First-principles data

r²SCAN predicts that an O atom (bonded to 1 Ga and 3 Zn; 3.09 Å from the defect) at an O vacancy holding one H (charge +1; as H on metal; the missing O was bonded to 1 Ga and 2 Zn; nearest metals Ga at 1.7 Å, Zn at 2.2 Å, Zn at 2.3 Å, Ga at 3.2 Å and Ga at 3.4 Å) in am-InGaZnO<sub>4</sub> (remark: such values missed their lab check; a learned potential made the glass) has a ¹⁷O quadrupole coupling C_Q (eQV_zz/h) of -2.40 MHz and an electric field gradient asymmetry parameter of 0.49.